## pristine (010) facet of Pnma NiSi (smallest lattice constant b), C atom (bonded to H, O and 2 C; one of 4 alike) of intact adsorbed Ti(OiPr)4, adsorption density 0.44 nm⁻²
r²SCAN+rVV10 results
remark: the thin slab distorts; the surface is metastable, as it has a lower form; partly dissociated, with a bond stretched by over 18%
r(C-H): 1.10 Å
r(C-O): 1.47 Å
bond length d(C-C): 1.51 Å
z − z(top heavy atom of the adsorbate-free surface): 2.5 Å

## hydroxylated MgO(111) surface with 13.1 bridging OH groups per nm², C atom (in C5H5MgO3; bonded to H and 2 C; C-C 1.36 to 1.50 Å) of the adsorbed product of the step O-Mg(C5H5)* + O3 → O-Mg(C5H5O3)* (earlier: MgCp2 binds at O-H and loses Cp as CpH), adsorption density 1.09 nm⁻²
r²SCAN+rVV10 results
remark: the product may have lower forms
r(C-H): 1.08 Å
z − z(top heavy atom of the adsorbate-free surface): 3.1 Å